First-principles data

crystal  space group  system  functional  remark  result
4H-SiC  P63mc, #186  complex formed by an oxygen-for-carbon substitution and an interstitial hydrogen atom (O_C–H_i), 4H polytype, charge -1, C1 symmetry, atom: the defect's H, with 2 Si as neighbours  DFT (r2SCAN)  -  ωE (stiffest axis, all other atoms clamped) 1874 cm^-1; single-atom vibrational frequency along the axis of intermediate stiffness with all other atoms frozen 1334 cm^-1; Einstein wavenumber along the softest principal axis (all other atoms fixed) 1179 cm^-1
wurtzite AlN  P63mc  O on N's site next to a vacancy of Al, charge -2, Cs symmetry, atom: the defect's O, with 3 Al as neighbours  DFT (r2SCAN)  -  ωE (stiffest axis, all other atoms clamped) 627 cm^-1; single-atom vibrational frequency along the axis of intermediate stiffness with all other atoms frozen 592 cm^-1; Einstein wavenumber along the softest principal axis (all other atoms fixed) 374 cm^-1
corundum (Al2O3)  -  complex formed by a carbon-for-aluminum substitution and a carbon-for-oxygen substitution (CAl–CO), charge -3, C1 symmetry, atom: the other of the defect's two C, with 1 C and 1 Al as neighbours  DFT (r2SCAN)  -  ωE (stiffest axis, all other atoms clamped) 1375 cm^-1; single-atom vibrational frequency along the axis of intermediate stiffness with all other atoms frozen 575 cm^-1; Einstein wavenumber along the softest principal axis (all other atoms fixed) 483 cm^-1
β-Si3N4  P63/m, #176  complex formed by a magnesium-for-silicon substitution and an oxygen-for-nitrogen substitution (MgSi–ON), charge -1, Cs symmetry, atom: the defect's O, with 2 Si and 1 Mg as neighbours  RPBE at r2SCAN's lattice  -  ωE (stiffest axis, all other atoms clamped) 775 cm^-1
wurtzite GaN  P63mc, #186  complex formed by a boron-for-gallium substitution and a fluorine-for-nitrogen substitution (BGa–FN), charge 0, C3v symmetry, atom: the defect's B, with 1 F and 3 N as neighbours  DFT (r2SCAN)  -  ωE (stiffest axis, all other atoms clamped) 851 cm^-1; single-atom vibrational frequency along the axis of intermediate stiffness with all other atoms frozen 677 cm^-1; Einstein wavenumber along the softest principal axis (all other atoms fixed) 665 cm^-1
quartz (SiO2)  P3221, #154  complex formed by a magnesium-for-silicon substitution and a nitrogen-for-oxygen substitution (MgSi–NO), charge +2, C1 symmetry, atom: the defect's N, with 2 O as neighbours  DFT (r2SCAN)  -  ωE (stiffest axis, all other atoms clamped) 950 cm^-1; single-atom vibrational frequency along the axis of intermediate stiffness with all other atoms frozen 462 cm^-1; Einstein wavenumber along the softest principal axis (all other atoms fixed) 258 cm^-1
InGaZnO4  P2/m, #10  complex formed by an aluminum-for-gallium substitution and an interstitial hydrogen atom (Al_Ga–H_i), Ga and Zn ordered in rows, charge +1, C1 but nearly Cs symmetry, atom: the defect's H, with 1 O as neighbours  DFT (r2SCAN)  -  ωE (stiffest axis, all other atoms clamped) 3567 cm^-1; single-atom vibrational frequency along the axis of intermediate stiffness with all other atoms frozen 820 cm^-1; Einstein wavenumber along the softest principal axis (all other atoms fixed) 659 cm^-1
zincblende GaAs  F-43m, #216  complex formed by a nitrogen-for-arsenic substitution and an interstitial hydrogen atom (N_As–H_i), charge +1, C3v symmetry, atom: the defect's H, with 1 N as neighbours  DFT (r2SCAN)  -  ωE (stiffest axis, all other atoms clamped) 3212 cm^-1; single-atom vibrational frequency along the axis of intermediate stiffness with all other atoms frozen 848 cm^-1; Einstein wavenumber along the softest principal axis (all other atoms fixed) 848 cm^-1
2H-MoS2  -  complex formed by an oxygen-for-sulfur substitution and a missing sulfur atom (OS–VS), 2H polytype, at the measured lattice, charge 0, C3v symmetry, atom: the defect's O, with 3 Mo as neighbours  DFT (r2SCAN)  -  ωE (stiffest axis, all other atoms clamped) 538 cm^-1; single-atom vibrational frequency along the axis of intermediate stiffness with all other atoms frozen 480 cm^-1; Einstein wavenumber along the softest principal axis (all other atoms fixed) 478 cm^-1
cubic InP  F-43m, #216  complex formed by a carbon-for-phosphorus substitution and an interstitial hydrogen atom (C_P–H_i), charge 0, C3v symmetry, atom: the defect's C, with 1 H and 3 In as neighbours  DFT (r2SCAN)  -  ωE (stiffest axis, all other atoms clamped) 848 cm^-1; single-atom vibrational frequency along the axis of intermediate stiffness with all other atoms frozen 549 cm^-1; Einstein wavenumber along the softest principal axis (all other atoms fixed) 549 cm^-1
monoclinic HfO2  P21/c, #14  complex formed by a fluorine-for-oxygen substitution and an interstitial nitrogen atom (F_O–N_i), charge 0, at a 3-fold site of O, C1 symmetry, atom: the defect's N, with 1 O and 3 Hf as neighbours  DFT (r2SCAN)  -  ωE (stiffest axis, all other atoms clamped) 779 cm^-1; single-atom vibrational frequency along the axis of intermediate stiffness with all other atoms frozen 610 cm^-1; Einstein wavenumber along the softest principal axis (all other atoms fixed) 467 cm^-1
β-Ga2O3  C2/m  C on O's site next to N on O's site, charge -1, at a 3-fold site of O, C1 but nearly Cs symmetry, atom: the defect's C, with 1 N and 3 Ga as neighbours  DFT (r2SCAN)  -  ωE (stiffest axis, all other atoms clamped) 787 cm^-1; single-atom vibrational frequency along the axis of intermediate stiffness with all other atoms frozen 753 cm^-1; Einstein wavenumber along the softest principal axis (all other atoms fixed) 695 cm^-1
diamond cubic Si  Fd-3m  Sb on Si's site next to interstitial N, charge +1, Cs symmetry, atom: the defect's N, with 3 Si as neighbours  DFT (r2SCAN)  -  ωE (stiffest axis, all other atoms clamped) 797 cm^-1; single-atom vibrational frequency along the axis of intermediate stiffness with all other atoms frozen 700 cm^-1; Einstein wavenumber along the softest principal axis (all other atoms fixed) 266 cm^-1
CaF2  Fm-3m  O on F's site next to interstitial H, charge 0, C3v symmetry, atom: the defect's O, with 1 H, 4 Ca and 6 F as neighbours  DFT (r2SCAN)  -  ωE (stiffest axis, all other atoms clamped) 963 cm^-1; single-atom vibrational frequency along the axis of intermediate stiffness with all other atoms frozen 327 cm^-1; Einstein wavenumber along the softest principal axis (all other atoms fixed) 325 cm^-1
monoclinic ZrO2  P21/c  Si on Zr's site next to interstitial H, charge -1, C1 symmetry, atom: the defect's H, with 1 Si as neighbours  DFT (r2SCAN)  -  ωE (stiffest axis, all other atoms clamped) 2658 cm^-1; single-atom vibrational frequency along the axis of intermediate stiffness with all other atoms frozen 922 cm^-1; Einstein wavenumber along the softest principal axis (all other atoms fixed) 880 cm^-1
hafnon (HfSiO4)  -  phosphorus-for-silicon substitution (PSi), charge -1, Cs symmetry, atom: the defect's P, with 3 O and 1 Si as neighbours  RPBE at r2SCAN's lattice  -  ωE (stiffest axis, all other atoms clamped) 711 cm^-1
zinc-blende SiGe  F-43m  interstitial B, an ordered alloy, charge -1, Cs symmetry, atom: the defect's B, with 3 Si and 1 Ge as neighbours  DFT (r2SCAN)  the defect has a further local mode, which wasn't calculated; may depend on the cell's size and k-points  ωE (stiffest axis, all other atoms clamped) 634 cm^-1; single-atom vibrational frequency along the axis of intermediate stiffness with all other atoms frozen 601 cm^-1; Einstein wavenumber along the softest principal axis (all other atoms fixed) 481 cm^-1
sinoite (Si2N2O)  -  complex formed by a boron-for-silicon substitution and a missing nitrogen atom (BSi–VN), charge 0, C1 symmetry, atom: the defect's B, with 1 O and 2 N as neighbours  DFT (r2SCAN)  -  ωE (stiffest axis, all other atoms clamped) 1036 cm^-1; single-atom vibrational frequency along the axis of intermediate stiffness with all other atoms frozen 939 cm^-1; Einstein wavenumber along the softest principal axis (all other atoms fixed) 632 cm^-1
cubic Y2O3  Ia-3, #206  interstitial hydrogen atom (H_i), charge -1, C3 symmetry, atom: the defect's H, with 4 Y and 6 O as neighbours  DFT (r2SCAN)  -  ωE (stiffest axis, all other atoms clamped) 1124 cm^-1; single-atom vibrational frequency along the axis of intermediate stiffness with all other atoms frozen 1121 cm^-1; Einstein wavenumber along the softest principal axis (all other atoms fixed) 971 cm^-1
cubic diamond (C)  -  complex formed by a substitutional nitrogen impurity and a substitutional sulfur impurity (NC–SC), charge +1, C3v symmetry, atom: the defect's N, with 3 C as neighbours  DFT (r2SCAN)  -  ωE (stiffest axis, all other atoms clamped) 1022 cm^-1; single-atom vibrational frequency along the axis of intermediate stiffness with all other atoms frozen 1003 cm^-1; Einstein wavenumber along the softest principal axis (all other atoms fixed) 762 cm^-1
h-BN  P63/mmc, #194  complex formed by a carbon-for-boron substitution and a carbon-for-nitrogen substitution (CB–CN), at the measured lattice, charge +1, C2v symmetry, atom: the defect's C nearest to C, with 1 C and 2 B as neighbours  DFT (r2SCAN)  -  ωE (stiffest axis, all other atoms clamped) 1121 cm^-1; single-atom vibrational frequency along the axis of intermediate stiffness with all other atoms frozen 1096 cm^-1; Einstein wavenumber along the softest principal axis (all other atoms fixed) 477 cm^-1